{"compound": "Ti_Nb in a-NbN", "system": "site-averaged", "method": "PBEsol on r2SCAN geometries", "remark": "not checked against measurements; a learned potential made the glass; sites were chosen for an easy hop of the host's atom", "binding energy with an adjacent niobium vacancy, positive when binding is favorable [eV]": -0.06, "ΔE‡ for the hop into a neighboring Nb vacancy [eV]": 1.11, "relative activation energy for vacancy hopping vs Nb (barrier difference less binding) [eV]": -0.37}
{"compound": "W_Nb in a-Ni60Nb40", "system": "site-averaged", "method": "r2SCAN meta-GGA", "remark": "not checked against measurements; a learned potential made the glass; only 2 sites gave a value; sites were chosen for an easy hop of the host's atom", "binding energy with an adjacent niobium vacancy, positive when binding is favorable [eV]": -0.13, "ΔE‡ for the hop into a neighboring Nb vacancy [eV]": 1.27}
{"compound": "Cu_Nb in a-NbN", "system": "site-averaged", "method": "r2SCAN meta-GGA", "remark": "not checked against measurements; a learned potential made the glass; some hops differ from the host atom's; only 2 sites gave a value; sites were chosen for an easy hop of the host's atom", "binding energy with an adjacent niobium vacancy, positive when binding is favorable [eV]": 0.13}
{"compound": "Ru on Nb's site in amorphous NbN", "system": "mean over sites", "method": "r2SCAN meta-GGA", "remark": "not checked against measurements; a learned potential made the glass; sites were chosen for an easy hop of the host's atom", "binding energy with an adjacent niobium vacancy, positive when binding is favorable [eV]": -0.13}